First-principles data

When Ra2TlTaO6 (space group Fm-3m) is calculated with HSE12s, the conduction-band effective mass is 0.35 m0. We ran hybrid DFT (HSE06) on fluorine at the oxygen position (site 4 of 12) in BaPdI4O12 (space group P1, No. 1) (8.33% F substitution) and found that its a-axis length is 5.944 Å, its b-axis lattice constant is 7.413 Å, its cell length c is 8.542 Å, its d_avg (doped site to nearest atom) is 2.401 Å and its relative change in mean atomic volume is 3.735 %. When Cs2Rb2KNaAs2 (space group P3m1, No. 156) is calculated with hybrid DFT (HSE06), the crystallographic density Dx is 3.294 g cm⁻³, the mean nearest-neighbour distance is 3.528 Å, the a-axis length is 5.722 Å, the cell length c is 11.53 Å, the mean Rb–neighbor distance (11 nearest neighbors) is 3.815 Å and the mean Cs–neighbor distance (11 nearest neighbors) is 3.830 Å. We ran DFT (r2SCAN) on nickel at the zinc position (site 3 of 3) in MgLa2Zn4Si3 (space group P-4m2, No. 115) (12.5% Ni substitution) and found that its a-axis length is 4.235 Å, its cell length c is 10.52 Å, its mean dopant-site bond length (CN = 5) is 2.412 Å and its relative change in mean atomic volume is -1.881 %.